First-principles data

Within HSE06-D3(BJ) on r²SCAN+rVV10 geometries, a bilayer of GaSe-type In2SeTe (Te-In-In-Se from the bottom) on GaSe-type In2SeTe (Se-In-In-Te from the bottom) midway between AbbA BaaB and AbbA CbbC stacking (stacking written from the bottom layer up, anion sites capitalized) (remark: not checked against measurements; sensitive to the layer spacing, which this method didn't relax) is found to have an energy vs. the AbbA BaaB stacking of 34.51 meV per unit cell.
Within DFT (LDA), an antiparallel bilayer of GaSe-type AlS on GaS in AbbA CbbC stacking (stacking sequence read from the bottom up, capital letters denote anions, lattice-matched by strain) (remark: not checked against measurements) is found to have an energy vs. the AbbA BaaB stacking of 4.54 meV per unit cell, an interlayer spacing d (between the facing atomic planes) of 3.046 Å, an electrostatic potential offset between vacuum plateaus (top minus bottom) of 55.8 mV, an ω_shear (rigid layers) of 18.1 cm-1 and an interlayer breathing mode of rigid layers of 32.5 cm-1.
Within r²SCAN+rVV10, a bilayer of GaSe-type In2SSe (S-In-In-Se from the bottom) with its upper layer shifted 7/12 of the cell's long diagonal from AbbA AccA stacking (sites lettered from the bottom, anions in capitals, AbbA BaaB is at 1/3) (remark: not checked against measurements) is found to have an energy vs. the AbbA BaaB stacking of 12.92 meV per unit cell, an interlayer spacing d (between the facing atomic planes) of 3.140 Å and an electrostatic potential offset between vacuum plateaus (top minus bottom) of 328.9 mV.